First-principles data

| Compound | Symmetry | System | Method | Remark | Result |
|---|---|---|---|---|---|
| Si | - | Pt<sub>Si</sub>-Sn<sub>Si</sub> pair, lowest-energy structure taken separately for each charge | HSE06 | the spin is unsure | change in defect formation energy at -1.5% volumetric strain under hydrostatic deformation, charge state 0 83 meV; change in defect formation energy at +1.5% volumetric strain under hydrostatic deformation, charge state 0 -82 meV; formation energy shift for q = 0 under -2% in-plane biaxial strain on (001), energetically preferred orientation -137 meV; formation energy shift for q = 0 under +2% in-plane biaxial strain on (001), energetically preferred orientation -303 meV; strain-induced shift in formation energy for the lowest-energy defect orientation, uniaxial stress along [110], -1% strain, q = 0 -29 meV; strain-induced shift in formation energy for the lowest-energy defect orientation, uniaxial stress along [110], +1% strain, q = 0 -162 meV |
| α-Al<sub>2</sub>O<sub>3</sub> | R-3c | C<sub>Al</sub>-F<sub>O</sub> pair, charge +3, spin 1/2, about C1 symmetry, nucleus: Al with 5 O at 1.81 to 2.00 Å, 2.0 Å from the atom with the most spin | PBEsol on HSE06 geometries | the isotropic part lacks core polarization | isotropic hyperfine parameter a for ²⁷Al -11.7 MHz; ²⁷Al anisotropic hyperfine constant b (A∥ = a + 2b) 0.61 MHz |
| GaP | - | Ru<sub>Ga</sub> center, charge state +1, free-carrier scattering neglected, defect concentration 1 × 10²⁰ cm⁻³ | r²SCAN + T-matrix and Boltzmann transport | this method missed its lab check on dopants that give free carriers; the defect's scattering is probably a little low | phonon thermal conductivity at room temperature with defect-induced force-constant changes but no mass difference 80.9 W/mK |
| initially bare monoclinic HfO2(-111), after adding 10.7 HF per nm² | - | one impact of a neutral 25 eV Ar atom, incident along the normal, on a line that passes 1.26 Å from H 0.3 Å below the top and 1.79 Å from F 0.2 Å below the top, slab at 0 K | r²SCAN molecular dynamics | not checked against measurements; a longer run might end differently; one trajectory, not a mean | number of unrestored bonds in the slab between the remaining atoms, after relaxing 0.00 |
| AlN | - | Na<sub>Al</sub> center, net magnetization 2 μB (q = 0), 1 μB (q = -1), metastable geometry for q = -1 | HISS + one-dimensional multiphonon theory with HSE06 coupling | from an extrapolated curve; other routes probably dominate; such values missed their lab check badly, and real capture can be far faster | hole capture cross-section σ<sub>p</sub> at room temperature via direct multiphonon emission, defect charge q = -1 before capture 8.7e-18 cm² |
| α-cristobalite SiO<sub>2</sub>(101) at a hydroxyl coverage of 4.9 nm⁻² (one OH per silanol Si) | - | reaction O-Zr(MeCp)2(OMe)* + H2O → O-Zr(MeCp)2(OH)* + MeOH (co-reactant's ligand exchange; following O-H* + Zr(MeCp)2Me(OMe) → O-Zr(MeCp)2(OMe)* + CH4; the grafted Zr is bonded to one O of the surface), 1.63 nm² supercell | transition-state theory on HSE06-D3(BJ)//r²SCAN+rVV10 | r2SCAN+rVV10 missed its lab check on barriers; a higher saddle may lie on the way | base-10 logarithm of the forward reaction rate (s⁻¹ per vacant site) for the gaseous reactant at 1 Torr and 100 °C -3.4; base-10 logarithm of the forward reaction rate (s⁻¹ per vacant site) for the gaseous reactant at 1 Torr and 200 °C -2.3; base-10 logarithm of the forward reaction rate (s⁻¹ per vacant site) for the gaseous reactant at 1 Torr and 300 °C -1.7; base-10 logarithm of the forward reaction rate (s⁻¹ per vacant site) for the gaseous reactant at 1 Torr and 400 °C -1.1; log10 of the first-order rate constant in s⁻¹ for barrier crossing from the adsorbed state at 100 °C 1.4; log10 of the first-order rate constant in s⁻¹ for barrier crossing from the adsorbed state at 200 °C 3.6 |
| amorphous phase of Hf<sub>2</sub>Si<sub>2</sub>O<sub>5</sub>N<sub>2</sub> | - | reaction Hf-N + H2 → Hf-H + H-N of one molecule with one Hf-N bond, for a single site chosen for its low-energy transition state, bond length 2.01 Å, the Hf under attack bound to 3 O and 2 N and the departing N to 4 Hf, Hf–N–Hf angles to the bond 96°, 103° and 151° | r²SCAN+rVV10 | this method missed its lab check on reaction energies; a learned potential made the glass; other bonds change too; the search is unsure in glasses with a metal; the attacked bond doesn't fully break | net reaction energy E<sub>rxn</sub> (reference: molecule in vacuum and empty glass matrix, negative values favorable) -0.27 eV |
| amorphous In-Zn oxide (In:Zn = 5:1) | - | mean spectrum of 8 random O atoms, defect-free, quenched sample 7, 1 eV broadening, energy scale calibrated to ZnO's measured peak | r²SCAN with a full core hole | such values missed their lab check; a learned potential made the glass | O K-edge absorption onset at a cross section of 0.25 Mb 531.53 eV; O K-edge XAS centroid (528–548 eV) 538.39 eV; O K-edge XAS peak position (1st of 2 peaks) 533.3 eV; O K-edge absorption peak energy (2nd of 2 peaks) 537.2 eV |
| MgZnSe<sub>2</sub> | P-4m2 | Ge<sub>Se</sub> center, chemically ordered alloy | r²SCAN+rVV10 with HSE06 band edges | such peaks were too low in GaN | emission peak energy for radiative hole capture in charge state -1 1.38 eV |
| β-Si<sub>3</sub>N<sub>4</sub>(0001) slab capped with 6.0 NH<sub>2</sub>/nm² and 6.0 NH/nm² | - | etch step (*N)SiF3 + HCl(g) + NH3(g) → *NH + NH3(g) + SiClF3(g) (HCl breaking the last Si-N back bond, with NH3 as the proton's relay; once the site has reacted with 2 HF), 1.50 nm² surface cell | r²SCAN+rVV10 | not checked against measurements; a proton is already shared or passed in the adsorbed state | energy of co-adsorption of both molecules prior to reaction (exothermic negative) -1.76 eV |
| clean anatase (101) face of TiO<sub>2</sub> | - | reaction SiH3(NiPr2) → SiH3* + NiPr2* (dissociative adsorption), 1.16 nm² supercell | r²SCAN+rVV10 | - | zero-point correction to the barrier height measured from the adsorbed reactants -0.03 eV; ZPE correction to the TS energy (relative to separated reactants) -0.01 eV; zero-point energy correction to the adsorption energy before reaction 0.02 eV; zero-point correction to the overall reaction energy from separated reactants to product 0.01 eV |
| Si-rich hydrogenated amorphous silicon nitride (a-SiN:H, 13 at.% H, Si<sub>52</sub>N<sub>56</sub>H<sub>16</sub> supercell) | - | reaction Si-Si + NH3 → Si-NH2 + H-Si of one molecule with one Si-Si bond, at one 2.37 Å bond picked as typical, with the attacked Si bonded to 2 N and 2 Si, and the leaving Si to 1 H, 2 N and 1 Si at angles of 100°, 114° and 119° to the bond, at the transition state | r²SCAN+rVV10 | the glass is a bond-switching model; other bonds change too; the highest of 2 saddles; a higher saddle may lie on the way | imaginary frequency (rest of the glass fixed) 1185 cm-1; distance between the attacked and leaving Si atoms 3.86 angstrom; interatomic distance from the attacked Si center to the N of the reacting molecule 1.81 angstrom; internuclear distance r from the transferred H to the N of the attacking molecule 2.67 angstrom; Si···H distance (leaving atom to transferred atom) 1.70 angstrom |
| clean (0001) surface of ruthenium | - | band of the C-H stretch of CH bonded to two C and Ru (7 modes per cell) at the reacting site after the step RuCp2 → C10H9Ru* + H* (RuCp2 dissociates at a C-H bond of a ring), cell area 1.0 nm² | r²SCAN+rVV10 | not checked against measurements; the product may have lower forms | surface-normal component of the infrared intensity per cell 4.5 km/mol |
| (2×1)-reconstructed Si<sub>0.5</sub>Ge<sub>0.5</sub>(001) surface terminated with hydrogen except at the reaction site | - | band of the antisymmetric deformation of GeH3 bonded to Si (4 modes per cell) at the reacting site after the step Ge2H6(g) → GeH3* + GeH3* (at the two atoms of one dimer (bare Si and bare Si)), cell area 2.5 nm² | rev-vdW-DF2 | not checked against measurements; the product may have lower forms | surface-normal component of the infrared intensity per cell 2.9 km/mol |
| C dangling bond (backed by three C) with added H near the interface of SiO2 on diamond(111) | - | 0.9 Å into the diamond from interface 2 | HSE06 | one site in one model; a lower structure may be missing; not checked against measurements | passivation reaction energy (negative if exothermic) exchanging atoms with H2 molecules (Fermi level at mid-gap of diamond) -2.25 eV |
| amorphous In-Ga-O with In:Ga = 1:5 | - | Ga atom (bonded to 4 O; 3.77 Å from the defect) at an O vacancy (charge 0; the missing O was bonded to 3 Ga; nearest metals Ga at 1.4 Å, Ga at 1.6 Å, Ga at 2.8 Å, Ga at 3.2 Å and Ga at 3.4 Å) | HSE06 on r²SCAN geometries | such values missed their lab check; a learned potential made the glass | C_Q (e²qQ/h) of ⁷¹Ga 13.6 MHz |